{"formula": "amorphous InGaZnO_x (In/Ga/Zn molar ratio 1/3/6)", "case": "O atom (neighbours Ga at 1.90 Å (which has 3 O), Ga at 2.02 Å (5 O), Ga at 2.04 Å (4 O), Zn at 2.06 Å (4 O); 3.06 Å from the defect) at an O vacancy holding one H (charge 0; as H on metal; the missing O was bonded to 1 Ga and 3 Zn; nearest metals Zn at 1.8 Å, Zn at 2.0 Å, Ga at 2.2 Å, Zn at 2.5 Å and Zn at 3.2 Å)", "xc": "LAK on r²SCAN geometries", "remark": "not checked against measurements; a learned potential made the glass; this form is never the stable one in HSE06", "¹⁷O Fermi contact term [MHz]": -70.7, "¹⁷O HFC tensor principal value of least magnitude [MHz]": -61.2, "principal ¹⁷O hyperfine coupling constant of intermediate magnitude [MHz]": -61.2, "largest-magnitude principal value of the ¹⁷O hyperfine tensor [MHz]": -89.8}
{"formula": "amorphous InGaZnO_x (In/Ga/Zn molar ratio 1/1/4)", "case": "O atom (neighbours Ga at 1.84 Å (which has 3 O), Ga at 1.86 Å (4 O), Zn at 2.02 Å (4 O); 2.68 Å from the defect) at an O vacancy holding one H (charge 0; as H on metal; the missing O was bonded to 2 Ga and 2 Zn; nearest metals Ga at 1.8 Å, Zn at 1.8 Å, Zn at 2.5 Å, Ga at 2.6 Å and Zn at 3.3 Å)", "xc": "LAK on r²SCAN geometries", "remark": "not checked against measurements; a learned potential made the glass; it may ionize in a larger cell; this form is never the stable one in HSE06", "¹⁷O Fermi contact term [MHz]": -58.1, "¹⁷O HFC tensor principal value of least magnitude [MHz]": -45.0, "principal ¹⁷O hyperfine coupling constant of intermediate magnitude [MHz]": -45.4, "largest-magnitude principal value of the ¹⁷O hyperfine tensor [MHz]": -83.9}